{"formula": "trigonal Al₆NP₄As", "sg": "P3m1, no. 156", "xc": "r²SCAN", "mean atomic volume [Å3/atom]": 19.1}
{"formula": "Fe5B2", "sg": "Cmmm", "xc": "r²SCAN", "mean atomic volume [Å3/atom]": 9.7}
{"formula": "cubic Li₂RhGa intermetallic", "sg": "F4̄3m, no. 216", "case": "(001) in-plane biaxial strain of -2.4%", "xc": "HSE06", "calculated band-gap energy [eV]": 0.00}
{"formula": "rhombohedral calcium lanthanum iridium oxide CaLa₂IrO₆", "sg": "R3̄, no. 148", "case": "at the lattice parameters of CaLa₂CoO₆", "xc": "PBEsol", "net magnetic moment μ [μB/atom]": 0.10}
{"formula": "rhombohedral Hg₄ZnSe₂Te₃", "sg": "R3m, no. 160", "xc": "SevenNet-0 (machine-learned potential)", "incompressibility [GPa]": 36}
{"formula": "AsSb2Se4", "sg": "R-3m", "xc": "r²SCAN+rVV10", "density [g/cc]": 5.898, "mean nearest-neighbor separation [Å]": 2.780, "cell length a [Å]": 4.110, "c-axis lattice parameter [Å]": 36.62, "average distance from the Se site to its first coordination shell [Å]": 2.854}
{"formula": "TaNb3O8F4", "sg": "Pmm2", "xc": "GW (G0W0@r²SCAN)", "calculated minimum vertical band gap [eV]": 3.539}
{"formula": "Mo2Co", "sg": "I4/mcm", "case": "-1.5% uniaxial strain along [110]", "xc": "r²SCAN", "density of states N(E) averaged over approximately E_F ± 0.2 eV [states/eV per atom]": 1.006, "total energy per atom referenced to zero strain [meV/atom]": 2.659, "axial stress under uniaxial loading (tensile positive) [GPa]": -4.243}
{"formula": "cubic calcium oxide CaO", "sg": "Pm3̄m, no. 221", "xc": "r²SCAN50", "calculated band-gap energy [eV]": 8.02, "expt.": "CaO (Fm-3m): band gap = 6.9 eV (direct, optical)"}
{"formula": "SrGa2P2", "sg": "P63/mmc", "xc": "SCAN0", "calculated minimum vertical band gap [eV]": 1.949, "median photon energy of the optical transitions [eV]": 5.213}
{"formula": "orthorhombic strontium iron oxide Sr₂Fe₂O₅", "sg": "Pbcm, no. 57", "case": "under uniaxial strain of -0.8% in the [010] direction", "xc": "PBEsol", "net magnetic moment μ [μB/atom]": 0.88}
{"formula": "tetragonal BAl₄P₄As", "sg": "I4̄, no. 82", "xc": "PBEsol", "elastic stiffness constant C13 [GPa]": 69.68, "elastic stiffness constant C33 [GPa]": 148.6, "elastic stiffness constant C44 [GPa]": 68.68, "Poisson's ratio (Hill)": 0.260, "H_V (empirical estimate) [GPa]": 8.171, "polycrystalline P-wave velocity [km/s]": 7.704}
{"formula": "trigonal Mg₆Pt₂Ag intermetallic", "sg": "P3̄m1, no. 164", "xc": "PBEsol", "incompressibility [GPa]": 75}
{"formula": "cubic manganese iron gallium oxide Mn₆FeGaO₂", "sg": "Fm3̄m, no. 225", "case": "at the lattice parameters of Mn₆FeGaN₂", "xc": "r²SCAN", "density of states N(E) averaged over approximately E_F ± 0.2 eV [states/eV per atom]": 0.411, "spin polarization P close to the Fermi level [%]": -16.49, "maximum atom-resolved spin moment [Bohr magnetons]": 3.422}
{"formula": "orthorhombic barium lutetium silver sulfide BaLuAgS₃", "sg": "Cmcm, no. 63", "case": "(001) in-plane biaxial strain of +1%", "xc": "r²SCAN", "electron band mass [m₀]": 0.65}
{"formula": "rhombohedral Te₃As₄", "sg": "R3̄m, no. 166", "xc": "rev-vdW-DF2", "mean atomic volume [Å3/atom]": 26.1}
{"formula": "hexagonal zirconium chromium aluminum nitride Zr₄CrAlN₂", "sg": "P6̄m2, no. 187", "xc": "RPA@r²SCAN", "remark": "doubtful: it includes the strain energy of another functional's geometry", "heat of formation [eV atom⁻¹]": -0.86}
{"formula": "triclinic C₁₈H₁₄O₂Se₂", "sg": "P1̄, no. 2", "case": "(010) in-plane biaxial strain of -0.75%", "xc": "rVV10", "remark": "doubtful", "electron band mass [m₀]": 1.03}
{"formula": "orthorhombic TaAu₂ intermetallic", "sg": "Immm, no. 71", "xc": "PBEsol", "lowest optical phonon frequency at Γ (imaginary shown as negative) [cm⁻¹]": 87.12}
{"formula": "AlYMg2", "sg": "Fm-3m", "xc": "OFR2", "density of states N(E) averaged over approximately E_F ± 0.2 eV [states/eV per atom]": 0.408, "average v_F [10⁵ m/s]": 5.712}
{"formula": "AgPdSn", "sg": "F-43m", "xc": "PBEsol+DMFT", "highest long-lived on-site d-electron moment in the paramagnetic (PM) phase [Bohr magnetons]": 0.002, "maximum short-time (τ = 0) d-shell moment [Bohr magnetons]": 0.668, "mass enhancement m*/m": 1.008}
{"formula": "monoclinic titanium vanadium platinum selenide TiVPt₂Se₈", "sg": "P2/m, no. 10", "xc": "rVV10", "net magnetic moment μ [μB/atom]": 0.10}
{"formula": "MgHg2ZnTe4", "sg": "Pmm2", "xc": "PBEsol", "mean atomic volume [Å3/atom]": 32.5}
{"formula": "L12 CoNi₃", "sg": "Pm3̄m, no. 221", "xc": "EAM (force field)", "remark": "doubtful: the cell is unstable against strain in DFT", "polycrystalline P-wave velocity [km/s]": 5.673, "v_t (polycrystal) [km/s]": 2.993, "θ_D from elastic constants [K]": 448.4}